DFT results

Calculations on CH3CH2OH coadsorbed with acac on Ir(111) (acac preadsorbed at 3.1 nm⁻²) (1.61 nm² cell, acac: acetylacetonate) with rev-vdW-DF2 (remark: the layer has a lower arrangement that the search missed; the search may have missed a lower arrangement of the layer) yield a net Bader charge of the adsorbate of 0.09 e, a ΔΦ_ads of -0.03 eV and a highest-frequency harmonic mode of the adsorbate of 3212 cm^-1. Calculations on H(ads) on Ru(10-15) with an existing NH coverage of 8.9 nm⁻² (1.35 nm² surface supercell) with rev-vdW-DF2 yield a net Bader charge of the adsorbate of -0.25 e, a ΔΦ_ads of 0.02 eV and a highest-frequency harmonic mode of the adsorbate of 1363 cm^-1.